Simulation summary

a single V adatom on Ni(100) was studied in r²SCAN+rVV10 (remark: this method missed its lab check on metal adatoms; functionals disagree on its spin), where its adsorption energy from the free atom (negative if bound) equals -4.314 eV. Mg diffusion by exchange with a vacancy in ScAl (Pm-3m) (Al-site species + V_Al pair, chemical-potential range cut off by elemental precipitation or spontaneous vacancies, stability against other compounds not imposed) was studied in RPBE on r²SCAN geometries (remark: the same calculation in r2SCAN missed its lab check; the whole cell distorts, so it may depend on the cell's size; an upper bound; diffusion in real samples may be far faster), where its activation energy of diffusion with equilibrium vacancies (Sc-rich) equals 2.91 eV and its activation energy of diffusion with equilibrium vacancies (Al-rich) equals 3.78 eV. A Ga atom (in ClGa; bonded to Cl, and to 2 O of the surface) of the adsorbed product of the step O-GaCl2* + H → O-GaCl* + HCl (earlier: GaCl3 monomer binds at O-H and loses Cl as HCl) on (101) surface of α-cristobalite SiO2 with a single-silanol density of 4.9 nm⁻² (at a coverage of 0.61/nm²) was studied in r²SCAN on r²SCAN+rVV10 geometries (remark: the product may have lower forms), where its Bader charge of Ga (ground state) equals 1.25 e, its Bader charge of Ga (with the core hole, counting its charge) equals 1.68 e, its local spin moment of Ga (ground state) equals 0.38 μB, its local spin moment of Ga (with the core hole) equals 0.32 μB and its adsorbate's gain of Bader electrons with the core hole (which overstates the charge transfer) equals 0.36. Within ωB97M-V/C-PCM//B3LYP-D4, the aqueous cleavage of the Si-O bond of Si(OH)3-OSi(OH)3 (a cluster model of SiO2) by H3PO4 (2 further explicit waters, etchant at 1 mol/L, an alternative to the lowest path found, associative path) (remark: this method missed its lab check) is found to have a Gibbs energy barrier at 25 °C (largest rise from the reactants or any minimum reached first) of 68.0 kJ/mol. Within r²SCAN with a full core hole, an O atom (neighbours Ga at 1.82 Å (which has 4 O), Zn at 2.00 Å (5 O), Zn at 2.01 Å (4 O), Zn at 2.41 Å (5 O)) in amorphous In-Ga-Zn oxide (In:Ga:Zn = 1:3:6) (defect-free, quenched sample 8, 1 eV broadening, energy scale calibrated to ZnO's measured peak) (remark: not checked against measurements; a learned potential made the glass) is found to have a peak cross-section of the O K-edge absorption (1st of 4 peaks) of 1.05 Mb, a peak cross-section of the O K-edge absorption (2nd of 4 peaks) of 0.94 Mb, a peak cross-section of the O K-edge absorption (3rd of 4 peaks) of 0.46 Mb and a peak cross-section of the O K-edge absorption (4th of 4 peaks) of 0.43 Mb. An isolated [010] nanowire with a diameter of 1.05 nm, made of IrSi (Pnma) (20-atom Ir10Si10 repeat unit) was studied in DFT-r2SCAN, where its share of the bulk's bonds lost in the ideal cut (bonds of up to 2.89 Å) equals 24 % and its share of undercoordinated atoms in the ideal cut equals 65 %. gaseous Ru(iPrCp)2 (name: bis(isopropylcyclopentadienyl)ruthenium) was studied in binary-encounter-Bethe (BEB) theory on G0W0 levels//ωB97X-D3(BJ) (remark: not checked against measurements), where its electron-impact ionization rate coefficient (Maxwellian electrons, kT = 2 eV) equals 2.8e-15 m³/s, its electron-impact ionization rate coefficient (Maxwellian electrons, kT = 3 eV) equals 1.6e-14 m³/s, its electron-impact ionization rate coefficient (Maxwellian electrons, kT = 5 eV) equals 8.5e-14 m³/s and its electron-impact ionization rate coefficient (Maxwellian electrons, kT = 10 eV) equals 3.8e-13 m³/s. complex of one oxygen vacancy and 2 fluorine atoms near the a-SiO2/a-InGaZnO4 interface (2.2 Å deep in a-InGaZnO4, measured from interface 2) was studied in DFT-r2SCAN (remark: one site in one model; the defect moves or rebonds away from this site; an unsure charge correction; a lower structure may be missing; not checked against measurements), where its binding energy (positive if bound) relative to 2 separate atoms of interstitial F 5.1 Å into the amorphous InGaZnO4 (Fermi level at the VBM of amorphous InGaZnO4) equals 2.34 eV.